Simulation summary

When the reaction pyrrole → NC4H4* + H* (by N-H scission) on clean copper (111) surface (0.88 nm² cell, gas at 10 Pa) is calculated with transition-state theory on r²SCAN+rVV10 (remark: this method missed its lab check on sticking probabilities; assumes that the H is carried off), the base-10 logarithm of the per-site net rate in s⁻¹ at 150 °C, assuming no competing reactions is -0.3, the base-10 logarithm of the per-site net rate in s⁻¹ at 250 °C, assuming no competing reactions is -0.1, the base-10 logarithm of the per-site net rate in s⁻¹ at 350 °C, assuming no competing reactions is 0.1 and the base-10 logarithm of the per-site net rate in s⁻¹ at 450 °C, assuming no competing reactions is 0.3.

We ran transition-state theory on r²SCAN+rVV10 on the reaction ethanedithiol → S* + C2H4* + S* + H* + H* (in which further bonds part too; ethanedithiol = 1,2-ethanedithiol) on clean tungsten (110) surface (1.13 nm² cell, gas at 10 Pa) (remark: this method missed its lab check on sticking probabilities; other bonds change too; the saddle covers only part of the step; the saddle may be that of another motion; with estimated vibrations) and found that its base-10 logarithm of the per-site net rate in s⁻¹ at 150 °C, assuming no competing reactions is 4.4, its base-10 logarithm of the per-site net rate in s⁻¹ at 250 °C, assuming no competing reactions is 4.4, its base-10 logarithm of the per-site net rate in s⁻¹ at 350 °C, assuming no competing reactions is 4.3 and its base-10 logarithm of the per-site net rate in s⁻¹ at 450 °C, assuming no competing reactions is 4.3.

When the reaction FC6H4NH2 → FC6H4NH2* (which only swaps a proton with the surface) on amorphous HfO2 with 6.7 OH per nm² (1.19 nm² cell, gas at 10 Pa) is calculated with transition-state theory on r²SCAN+rVV10 (remark: this method missed its lab check on sticking probabilities; a lower path may exist; one patch of a glass that a learned potential made; other bonds change too; the product can fall back, so it assumes a further step that takes 1 s; the saddle may be that of another motion; the step only swaps a proton, and leaves the molecule whole), the base-10 logarithm of the per-site net rate in s⁻¹ at 150 °C, assuming no competing reactions is -0.5, the base-10 logarithm of the per-site net rate in s⁻¹ at 250 °C, assuming no competing reactions is -1.6, the base-10 logarithm of the per-site net rate in s⁻¹ at 350 °C, assuming no competing reactions is -3.6 and the base-10 logarithm of the per-site net rate in s⁻¹ at 450 °C, assuming no competing reactions is -5.0.

We ran transition-state theory on rev-vdW-DF2//r²SCAN+rVV10 on the reaction [C5H5N]H* + HfCl4 → [C5H5N]HfCl3* + HCl at a full inhibitor layer of pyridine (bound by pyridine + H* → C5H6N*; 1.4 per nm²) on amorphous TiO2 surface bearing 4.1 OH groups per nm² (1.46 nm² cell, gas at 10 Pa) (remark: not checked against measurements; a lower path may exist; an unconfirmed saddle; one patch of a glass that a learned potential made; the reference layer relaxed to a lower form; with estimated vibrations) and found that its base-10 logarithm of the per-site net rate in s⁻¹ at 150 °C, assuming no competing reactions is -4.6, its base-10 logarithm of the per-site net rate in s⁻¹ at 250 °C, assuming no competing reactions is -2.4 and its base-10 logarithm of the per-site net rate in s⁻¹ at 350 °C, assuming no competing reactions is -2.1.

When the reaction [C3H8Si]H* + RuO4 → [C3H8Si]ORuO2(OH)* at a full inhibitor layer of (dimethylamino)trimethylsilane (bound by SiMe3(NMe2) + H* → SiC3H9* + C2H7N; 2.8 per nm²), less one molecule per cell, on amorphous SiO2 with 4.1 OH per nm² (1.45 nm² cell, gas at 10 Pa) is calculated with transition-state theory on r²SCAN+rVV10 (remark: not checked against measurements; one patch of a glass that a learned potential made; the slab has a lower form; with estimated vibrations), the base-10 logarithm of the per-site net rate in s⁻¹ at 150 °C, assuming no competing reactions is -9.5, the base-10 logarithm of the per-site net rate in s⁻¹ at 250 °C, assuming no competing reactions is -7.7 and the base-10 logarithm of the per-site net rate in s⁻¹ at 350 °C, assuming no competing reactions is -6.7.

We ran transition-state theory on ωB97M-V//r²SCAN+rVV10 on the reaction N-H* + HfCp(NMe2)3 → N-Hf(C5H5)(NMe2)2* + HNMe2 (HfCp(NMe2)3 = (cyclopentadienyl)tris(dimethylamido)hafnium) at a full inhibitor layer of acetylacetone (enol) (bound by Hacac + NH2* → C5H7O2* + NH3; 3.4 per nm²), less one molecule per cell, on amorphous Si3N4 surface with 4.3 NH2 nm⁻² and 4.3 NH nm⁻² (1.16 nm² cell, gas at 10 Pa) (remark: not checked against measurements; from a constrained structure, not a true saddle; its edge-sharing tetrahedra may be unusually reactive; one patch of a glass that a learned potential made; the slab has a lower form; with estimated vibrations) and found that its base-10 logarithm of the per-site net rate in s⁻¹ at 150 °C, assuming no competing reactions is -16.6, its base-10 logarithm of the per-site net rate in s⁻¹ at 250 °C, assuming no competing reactions is -14.3 and its base-10 logarithm of the per-site net rate in s⁻¹ at 350 °C, assuming no competing reactions is -12.7.

When the reaction MoCl5 → MoCl4* + Cl* at a full inhibitor layer of (dimethylamino)trimethylsilane (bound by SiMe3(NMe2) → SiC5H14N* + ½ H2; 2.0 per nm²), less one molecule per cell, on bare Mo(110) (1.54 nm² cell, gas at 10 Pa) is calculated with transition-state theory on r²SCAN+rVV10 (remark: not checked against measurements; an upper limit; with estimated vibrations), the base-10 logarithm of the per-site net rate in s⁻¹ at 250 °C, assuming no competing reactions is 4.1, the base-10 logarithm of the per-site net rate in s⁻¹ at 400 °C, assuming no competing reactions is 4.1 and the base-10 logarithm of the per-site net rate in s⁻¹ at 550 °C, assuming no competing reactions is 4.0.

We ran transition-state theory on HSE06-D3(BJ)//r²SCAN+rVV10 on the reaction N-H* + SiH3Me → N-SiH2Me* + H2 (SiH3Me = methylsilane) on amorphous Si2N2O slab bearing NH2 (1.7 nm⁻²), OH (3.4 nm⁻²) and NH (3.4 nm⁻²) (1.18 nm² cell, gas at 10 Pa) (remark: r2SCAN+rVV10 missed its lab check on sticking probabilities; its edge-sharing tetrahedra may be unusually reactive; one patch of a glass that a learned potential made; the slab has a lower form; with estimated vibrations) and found that its base-10 logarithm of the per-site net rate in s⁻¹ at 150 °C, assuming no competing reactions is -12.7, its base-10 logarithm of the per-site net rate in s⁻¹ at 250 °C, assuming no competing reactions is -10.2, its base-10 logarithm of the per-site net rate in s⁻¹ at 350 °C, assuming no competing reactions is -8.5 and its base-10 logarithm of the per-site net rate in s⁻¹ at 450 °C, assuming no competing reactions is -7.3.

We ran transition-state theory on rev-vdW-DF2//r²SCAN+rVV10 on the reaction Ru(EtCp)2 → C14H17Ru* + H* (by C-H scission; Ru(EtCp)2 = bis(ethylcyclopentadienyl)ruthenium) at a full inhibitor layer of ethanethiol (bound by EtSH → C2H5S* + ½ H2; 6.3 per nm²) on bare Ru(0001) (1.57 nm² cell, gas at 10 Pa) (remark: not checked against measurements; a higher saddle may lie on the way; an unconfirmed saddle; assumes that the H is carried off; with estimated vibrations) and found that its base-10 logarithm of the per-site net rate in s⁻¹ at 150 °C, assuming no competing reactions is -27.0, its base-10 logarithm of the per-site net rate in s⁻¹ at 250 °C, assuming no competing reactions is -22.2 and its base-10 logarithm of the per-site net rate in s⁻¹ at 350 °C, assuming no competing reactions is -18.8.

We ran transition-state theory on optB88-vdW//r²SCAN+rVV10 on the reaction [C4H9S]* + Hf(NMe2)4 → NMe2* + [C4H9S]Hf(NMe2)3 (Hf(NMe2)4 = tetrakis(dimethylamido)hafnium) at a full inhibitor layer of butanethiol (bound by BuSH + OH* → C4H9S* + H2O; 3.1 per nm²) on amorphous Ta2O5 with 4.7 OH per nm² (1.27 nm² cell, gas at 10 Pa) (remark: not checked against measurements; no saddle was found; one patch of a glass that a learned potential made; the adsorbed product is only the whole precursor, with a bridging ligand; the products lie above the transition state; the slab has a lower form; with estimated vibrations) and found that its base-10 logarithm of the per-site net rate in s⁻¹ at 150 °C, assuming no competing reactions is 3.0, its base-10 logarithm of the per-site net rate in s⁻¹ at 250 °C, assuming no competing reactions is 3.0 and its base-10 logarithm of the per-site net rate in s⁻¹ at 350 °C, assuming no competing reactions is 3.1.

When the reaction [C6H13S]* + Ru(tmm)(CO)3 → [C6H13S]Ru(tmm)(CO)2* + CO (Ru(tmm)(CO)3 = tricarbonyl(trimethylenemethane)ruthenium) at a full inhibitor layer of hexanethiol (bound by HexSH → C6H13S* + ½ H2; 5.6 per nm²), less one molecule per cell, on bare TiN(100) (1.78 nm² cell, gas at 10 Pa) is calculated with transition-state theory on optB88-vdW//r²SCAN+rVV10 (remark: not checked against measurements; a higher saddle may lie on the way; an unconfirmed saddle; its electronic state is in doubt; other bonds change too; with estimated vibrations), the base-10 logarithm of the per-site net rate in s⁻¹ at 150 °C, assuming no competing reactions is -30.2, the base-10 logarithm of the per-site net rate in s⁻¹ at 250 °C, assuming no competing reactions is -24.9 and the base-10 logarithm of the per-site net rate in s⁻¹ at 350 °C, assuming no competing reactions is -21.3.

We ran transition-state theory on r²SCAN+rVV10 on the reaction O-H* + Ru(EtCp)(NC4H4) → O-Ru(EtCp)* + pyrrole (Ru(EtCp)(NC4H4) = (ethylcyclopentadienyl)(pyrrolyl)ruthenium) on amorphous Al2O3 surface bearing 7.2 OH groups per nm² (1.11 nm² cell, gas at 10 Pa) (remark: this method missed its lab check on sticking probabilities; a lower path may exist; one patch of a glass that a learned potential made; the slab has a lower form) and found that its base-10 logarithm of the per-site net rate in s⁻¹ at 150 °C, assuming no competing reactions is -7.8, its base-10 logarithm of the per-site net rate in s⁻¹ at 250 °C, assuming no competing reactions is -3.7, its base-10 logarithm of the per-site net rate in s⁻¹ at 350 °C, assuming no competing reactions is -1.1 and its base-10 logarithm of the per-site net rate in s⁻¹ at 450 °C, assuming no competing reactions is -0.9.

We ran transition-state theory on optB88-vdW//r²SCAN+rVV10 on the reaction OH* + Hacac → acac* + H2O (Hacac = acetylacetone (enol)) on wurtzite CoO(0001) with 5.7 bridging OH per nm² (a model of cobalt's native oxide) (1.40 nm² cell, gas at 10 Pa) (remark: r2SCAN+rVV10 missed its lab check on sticking probabilities; this method nearly closes the oxide's gap) and found that its base-10 logarithm of the per-site net rate in s⁻¹ at 150 °C, assuming no competing reactions is 4.4, its base-10 logarithm of the per-site net rate in s⁻¹ at 250 °C, assuming no competing reactions is 4.2, its base-10 logarithm of the per-site net rate in s⁻¹ at 350 °C, assuming no competing reactions is 3.7 and its base-10 logarithm of the per-site net rate in s⁻¹ at 450 °C, assuming no competing reactions is 3.2.

When the reaction [C6H6N]* + MoO2Cl2 → Cl* + [C6H6N]MoO2Cl at a full inhibitor layer of aniline (bound by aniline + OH* → C6H6N* + H2O; 2.7 per nm²) on amorphous MoO3 with 4.1 × 10¹⁴ OH/cm² (model of Mo native oxide) (1.46 nm² cell, gas at 10 Pa) is calculated with transition-state theory on r²SCAN+rVV10 (remark: not checked against measurements; an unconfirmed saddle; one patch of a glass that a learned potential made; with estimated vibrations), the base-10 logarithm of the per-site net rate in s⁻¹ at 250 °C, assuming no competing reactions is -4.9, the base-10 logarithm of the per-site net rate in s⁻¹ at 400 °C, assuming no competing reactions is -4.0 and the base-10 logarithm of the per-site net rate in s⁻¹ at 550 °C, assuming no competing reactions is -3.5.

When the reaction AlMe2(OiPr) → AlMe(OiPr)* + Me* (AlMe2(OiPr) = isopropoxodimethylaluminium) on Cu2O(100) with 5.6 bridging OH per nm² (a model of copper's native oxide) (1.43 nm² cell, gas at 10 Pa) is calculated with transition-state theory on rev-vdW-DF2//r²SCAN+rVV10 (remark: this method missed its lab check on sticking probabilities; includes a rearrangement of the surface; the product can fall back, so it assumes a further step that takes 1 s; with estimated vibrations), the base-10 logarithm of the per-site net rate in s⁻¹ at 150 °C, assuming no competing reactions is -0.7, the base-10 logarithm of the per-site net rate in s⁻¹ at 250 °C, assuming no competing reactions is -2.7, the base-10 logarithm of the per-site net rate in s⁻¹ at 350 °C, assuming no competing reactions is -4.7 and the base-10 logarithm of the per-site net rate in s⁻¹ at 450 °C, assuming no competing reactions is -6.2.

When the reaction Ru(dmbd)(CO)3 → Ru(dmbd)(CO)2* + CO (Ru(dmbd)(CO)3 = tricarbonyl(2,3-dimethylbutadiene)ruthenium) on hydroxylated monoclinic ZrO2(-111), with 4.5 bridging OH per nm² (1.33 nm² cell, gas at 10 Pa) is calculated with transition-state theory on optB88-vdW//r²SCAN+rVV10 (remark: r2SCAN+rVV10 missed its lab check on sticking probabilities), the base-10 logarithm of the per-site net rate in s⁻¹ at 150 °C, assuming no competing reactions is -7.4, the base-10 logarithm of the per-site net rate in s⁻¹ at 250 °C, assuming no competing reactions is -6.4, the base-10 logarithm of the per-site net rate in s⁻¹ at 350 °C, assuming no competing reactions is -5.6 and the base-10 logarithm of the per-site net rate in s⁻¹ at 450 °C, assuming no competing reactions is -5.1.

When the reaction O-H* + MoO2Cl2 → O-MoO2Cl* + HCl at a full inhibitor layer of (dimethylamino)trimethylsilane (bound by SiMe3(NMe2) + H* → SiC3H9* + C2H7N; 2.7 per nm²) on OH-terminated a-WO3 (4.1 OH/nm²) as a model for tungsten native oxide (1.46 nm² cell, gas at 10 Pa) is calculated with transition-state theory on r²SCAN+rVV10 (remark: not checked against measurements; from a constrained structure, not a true saddle; one patch of a glass that a learned potential made; the products lie above the transition state; with estimated vibrations), the base-10 logarithm of the per-site net rate in s⁻¹ at 250 °C, assuming no competing reactions is -11.4, the base-10 logarithm of the per-site net rate in s⁻¹ at 400 °C, assuming no competing reactions is -8.3 and the base-10 logarithm of the per-site net rate in s⁻¹ at 550 °C, assuming no competing reactions is -6.5.

We ran transition-state theory on r²SCAN+rVV10 on the reaction Ru(EtCp)2 → Ru(EtCp)* + EtCp* (Ru(EtCp)2 = bis(ethylcyclopentadienyl)ruthenium) at a full inhibitor layer of aniline (bound by aniline → C6H6N* + ½ H2; 2.0 per nm²), less one molecule per cell, on clean cobalt (0001) surface (1.47 nm² cell, gas at 10 Pa) (remark: not checked against measurements; from a constrained structure, not a true saddle; the product can fall back, so it assumes a further step that takes 1 s; the top may be a constrained point on the way into the layer; with estimated vibrations) and found that its base-10 logarithm of the per-site net rate in s⁻¹ at 150 °C, assuming no competing reactions is 4.0, its base-10 logarithm of the per-site net rate in s⁻¹ at 250 °C, assuming no competing reactions is 2.8 and its base-10 logarithm of the per-site net rate in s⁻¹ at 350 °C, assuming no competing reactions is 0.4.